DFT (r2SCAN) predicts that Mo segregated at the Σ7 (321)[-111] symmetric tilt grain boundary in fcc Ir (solute on the Ir site 2.0 Å away from the interface plane, boundary area of 0.83 nm² per solute atom) (remark: this method missed its lab check) has a ΔE_seg (bulk Ir substitutional reference, negative = exothermic segregation) of -0.01 eV.